Simulation summary

r2SCAN molecular dynamics run on initially bare amorphous HfO2, then modified (O replaced by 2 F: 0.8 per nm²), recoil ejection of Hf from the surface, kick along the outward normal to the Hf atom, which has 5 Hf-O and 1 Hf-F bonds to the surface and lies 1.08 Å below the highest atom, 1.19 nm² cell at 0 K (remark: not checked against measurements; may be off, as the trajectory didn't conserve energy well; it passes close to another atom; a learned potential made the glass) finished: recoil energy threshold for removal of Hf as HfFO2 = 19.1 eV
r2SCAN molecular dynamics run on initially bare Cu(110), then modified (added Br: 1.4 per nm²), recoil ejection of Br from the surface, kick along the outward normal to the Br atom, which has 2 Br-Cu bonds to the surface and is outermost, 0.72 nm² cell at 0 K (remark: this method missed its lab check on differences between elements' cohesive energies; the fragment may still share charge with the slab where its flight was stopped) finished: recoil energy at the ejection threshold = 3.72 eV, ratio of the recoil energy threshold to the removal energy with atoms held fixed = 1.08